compound	space group	system	method	remark	calculated energy band gap [eV]	observed
ordered In0.5Ga0.5P0.5Sb0.5	Pmm2, orthorhombic	-	B3PW91	doubtful: the run may have ended in a false, metastable or unconverged electronic or spin state	0.28	-
SnGe2SeTe2	Cm	-	GLLB-SC	-	0.54	-
tetragonal SrSnO3	I4/mcm	-	HSE06@PBE	-	3.45	SrSnO3 (orthorhombic perovskite, Pnma): band gap 4.27 eV (indirect)
MgTe2	P6_3/mmc, hexagonal	-	HSE06	-	0.00	-
K5AgS3	P-62m, hexagonal	-	HSE06@PBE	-	2.11	-
AlN	Fm-3m	-	revTPSS	-	4.74	AlN (phase not stated): band gap 6.2 eV (extrapolated to 0 K, Varshni fit)
ZrI4	C2/c, monoclinic	-1.5% (001) biaxial strain	PBE0@PBE	-	3.36	-
Cs2SnGeBr3Cl3	Pmmm	+3% biaxial strain in the (001) plane	HSE06	-	0.75	-